Calculated properties

orthorhombic CoCu3 (Pmmm) was studied in PBEsol, where its polycrystalline transverse sound velocity equals 2.728 km s⁻¹ and its elastic Debye temperature θ_D equals 408.4 K.
orthorhombic Zn3CuRh2 (Cmmm) (on the lattice of Rh2AgZn3) was studied in revTPSS, where its calculated electronic band gap equals 0.00 eV.